Computed values

compound & symmetry & case & method & remark & ²⁹Si isotropic hyperfine coupling constant [MHz] & b(²⁹Si) (A∥ = a + 2b) [MHz] \\
\hline
diamond cubic Si & Fd-3m & Zn on Si's site next to interstitial H, charge 0, spin 1/2, about C1 symmetry, nucleus: Si with 4 Si at 2.36 to 2.37 Å, 7.77 Å from the atom with the most spin & DFT-HSE06 & probably depends on the cell's size; the isotropic part lacks core polarization & -8.12 & -3.89 \\